| formula | space group | functional | result |
|---|---|---|---|
| Ba2ZrNbO6 | R-3 | r2SCAN meta-GGA | D_calc 6.07 g/cm3; energy relative to competing phases 98 meV atom⁻¹; atomization energy per atom 6.58 eV/atom |
| NbIrSn | F-43m | HSE06 hybrid DFT | calculated bandgap 1.29 eV |